Calculated properties

Calculations on Pu4SO3F4 in I-42m with SevenNet-l3i5 (machine-learned potential) (remark: doubtful: the cell and its end members may not have kept one structure) yield a mixing energy relative to PuOF and PuSF in the P4/nmm structure of 70.81 meV per atom.
With HSE06, we obtain for Pu$_2$SOF$_2$ in P$\bar{4}$m2, #115 (remark: doubtful: it includes the strain energy of another functional's geometry) a mixing energy relative to PuOF and PuSF in the P4/nmm structure of 196.0 meV per atom.